Calculated properties

ordered GaTe<sub>0.25</sub>Se<sub>0.25</sub>S<sub>0.5</sub> (P3m1), under biaxial strain of -3% in the (0001) plane, other dimensions fixed | PBE+D3(BJ) | lowest optical phonon at the zone centre (negative if imaginary): 23.92 cm⁻¹
Rb<sub>12</sub>IClBr<sub>10</sub> (C2/m), 4.5 GPa | r²SCAN | longest distance from I to its first shell of neighbours: 3.930 Å | change in volume: -15.72 %